Computed values

Compound; Space group; Case; Functional; Remark; Result
Al2TaTi; P4/mmm; Ga dopant on an Al site, 1-in-16 replacement; DFT (r2SCAN); -; near-Fermi-level density of states (DOS, window half-width ≈ 0.4 eV) 0.549 states/eV per atom
Sn2SiGe3; P1; neutral vacant Si site (next to 2 Ge and 2 Sn), supercell size: 24 atoms, reference: pure elements; DFT (PBEsol); doubtful; energy of formation 1.27 eV
Ag2LuO4; I41/a; -; SevenNet-0 (machine-learned potential); -; cell volume per atom 12.3 Å^3/atom
Sr6GeN2; C2/m; -; DFT (PBEsol); -; calculated band-gap energy 0.00 eV